Q: What does Tersoff (force field) give for SiGe [P-6m2] (-0.5% biaxial strain in the (10-10) plane)?
A: The strain energy per atom is 0.627 meV atom⁻¹ and the mean biaxial stress (tension positive) is -0.949 GPa.

Task: estimate the PBE result for a sheet of WMoS4 (+0.5% biaxial strain in its plane).
Answer: strain energy per atom 0.551 meV atom⁻¹ and average in-plane stress (tensile positive) 0.810 N/m

Q: What does AM05 give for 2H delafossite copper gallium oxide ((0001)-plane biaxial strain: -0.8%)?
A: The strain energy per atom is 1.126 meV atom⁻¹ and the mean biaxial stress (tension positive) is -2.034 GPa.

Q: What does r2SCAN give for sodium disilicate [No. 123] ((100)-plane biaxial strain: +1%)?
A: The strain energy per atom is -1.110 meV atom⁻¹ and the mean biaxial stress (tension positive) is -2.122 GPa.